Calculated properties

Within DFT (r2SCAN), the point defect Mg<sub>Cu</sub> in CuSnO<sub>2</sub> [No. 99] (1 out of 8) (remark: doubtful) is found to have an average DOS within approximately ±0.4 eV of the Fermi level of 0.318 states/eV per atom.